Calculated properties

compound, functional, Gibbs energy of GB segregation [eV], grain boundary segregation energy for the lowest-energy site [eV], volume change per solute atom [Å^3]
O in Cu at 600 K, r2SCAN, -0.838, -1.21, 11.5
I in Al at 900 K, r2SCAN, -1.78, -2.25, 18.7